Formula; Case; Method; Remark; Activation barrier from the adsorbed reactant [eV]
the reaction Ru(acac)2(CO)2* → Ru(CH3C(O)CC(CH3)O)(acac)(CO)2* + H* on Al-terminated RuAl(100) precovered with 14.9 Al per nm²; 1.61 nm² cell, acac: acetylacetonate; r2SCAN+rVV10//rev-vdW-DF2; "the same calculation in rev-vdW-DF2 missed its lab check on clean surfaces' barriers; the program warned about an electronic state; an adsorbed state may be short-lived; the layer is metastable"; 1.49